Calculations on rhombohedral ordered Cd0.5Mg0.5S (R3m) with PET-OMAD-S (machine-learned potential) (remark: without LO-TO splitting) yield a highest Γ-point phonon frequency of 331 cm⁻¹.
Calculations on tetragonal Hf2ZrPb3O9 (P4/mmm) with SevenNet-0 (machine-learned potential) (remark: without LO-TO splitting) yield a highest Γ-point phonon frequency of 741 cm⁻¹.